H/Si(100)-(2×1) (1 ML, one H per dimer atom), N atom (in N2, which has no bond to the surface; bonded to N; one of 2 alike) of reacted N2O (split into N2 (with no bond to the surface) and O (on Si)), coverage = 0.85/nm2
functional: r2SCAN ΔSCF on r2SCAN+rVV10 geometries
remark: not checked against measurements; other products may be lower; less sure, as electrons probably drifted into a level that the hole pulls down; a charge-transfer final state, so the main line may lie higher
chemical shift ΔE_b of the nitrogen 1s binding energy relative to nitrogen bonded to nitrogen in N2O vapour: -2.58 eV
N 1s binding-energy shift due to final-state effects (relative to N bonded to N in N2O gas): -2.69 eV

monoclinic SrCu2Sn2 (C2/m), r²SCAN geometry, b < c < a setting
functional: PBEsol + Boltzmann transport with a constant mean free path
remark: the same calculation in r2SCAN missed its lab check
1/(e·abs(mean R_H)) at 295 K: 2.79 ×10²² cm⁻³
μ_H/λ at 295 K (mean free path λ in nm): 1.46 cm² V⁻¹ s⁻¹

half-Heusler MgAuSn, r2SCAN-relaxed structure
functional: HSE06 + Boltzmann transport with a constant mean free path
remark: the same calculation in r2SCAN missed its lab check
low-field Hall coefficient R_0 at T = 295 K: 2.23 ×10⁻¹⁰ m³/C

an isolated pair of neutral C and K atoms, lowest electronic state found, head-on collision, by centre-of-mass energy
functional: scalar-relativistic LDA
remark: not checked against measurements
distance of closest approach r_0 at E = 1 eV: 1.610 Å
distance of closest approach r_0 at E = 3 eV: 1.433 Å
distance of closest approach r_0 at E = 10 eV: 1.179 Å
distance of closest approach r_0 at E = 30 eV: 0.960 Å
distance of closest approach r_0 at E = 100 eV: 0.735 Å
distance of closest approach r_0 at E = 300 eV: 0.515 Å

Mo(110)-(2×1)-O (θ = 1/2, 3-fold hollow sites), surface Mo atom (bonded to 2 O and 10 Mo, and to N of the adsorbate; 1.0 Å below the adsorbate-free surface's top heavy atom) beside intact adsorbed imidazole, coverage = 0.89/nm2
functional: r2SCAN ΔSCF on r2SCAN+rVV10 geometries
remark: its lab check passed, but had no case like this; at best metastable, as a reacted form is lower
Mo 3d5/2 BE (vs. E_F, one-point calibration to experiment): 228.41 eV
Mo 3d5/2 CLS relative to the substrate component: 0.52 eV
Mo 3d5/2 CLS in the initial-state approximation, relative to the substrate peak: 0.59 eV
Mo 3d5/2 XPS shift due to final-state effects, measured from the substrate's own peak: -0.07 eV

corundum (alumina), C on the O site (CO), charge 0, spin 1, about C2 symmetry, nucleus: Al with 5 O at 1.83 to 2.06 Å and 1 C at 2.09 Å, 2.09 Å from the atom with the most spin, mean of 2 alike
functional: r2SCAN on HSE06 geometries
spin density integrated over the atom's Voronoi cell: 0.060 electrons

aqueous oxidation of the Ge-Si bond of GeH2(SiH3)-SiH3 (a cluster model of SiGe) by peracetic acid with HF, 3 extra waters included explicitly, relative to the preassociated etchant at 1 M, single-step oxidation path
functional: PBE0-D3(BJ)/SMD//B3LYP-D4
remark: this method missed its lab check; ωB97M-V's barriers for Ge and SiGe are far above those from measured etch rates
largest free energy barrier at 25 °C measured from the reactants or any preceding minimum: 97.4 kJ mol⁻¹
log10(k_Eyring/s⁻¹) per bond at 25 °C with 1 mol/L pre-associated etchant: -4.3

fluorinated wurtzite ZnO(10-10), with 11.9 F per nm², reaction Zn(en)* + 2 F* → Zn vacancy + ZnF2(en)(g) (en = ethylenediamine) at a top Zn atom (originally bonded to 4 F and 1 O), 1.34 nm² cell
functional: r2SCAN+rVV10
remark: not checked against measurements; the surface is metastable, as it has a lower form
energy cost of releasing the etch product from the surface into the gas phase: 3.30 eV